Computed values

| Compound | Case | Theory | Remark | Electrostatic potential step at s = 0.31 Å (vacuum above minus below) [V] | Electrostatic potential step at s = 0.73 Å (vacuum above minus below) [V] | Electrostatic potential step at s = 1.01 Å (vacuum above minus below) [V] | Electrostatic potential step at s = 1.34 Å (vacuum above minus below) [V] | Electrostatic potential step at s = 1.64 Å (vacuum above minus below) [V] | Electrostatic potential step at s = 2.01 Å (vacuum above minus below) [V] |
|---|---|---|---|---|---|---|---|---|---|
| an α-In2Se3-type monolayer of Ga2S3 | at +2% biaxial strain, uniform polarization reversal at fixed lattice, starting with the fourfold metal below and sixfold above, s is the path length over all atoms | r2SCAN+rVV10 | not checked against measurements | -1.48 | -1.23 | -0.99 | -0.71 | -0.46 | -0.11 |